{"formula": "RbNaSc₂O₄", "sg": "P6₃/mmc", "xc": "hybrid DFT (HSE06)", "energy of formation [eV per atom]": -2.86}